{"formula": "monoclinic Y5Al4(0 0 1)", "sg": "C2/m", "case": "outermost layer Y, subsurface Al", "xc": "r2SCAN", "work function [eV]": 2.66}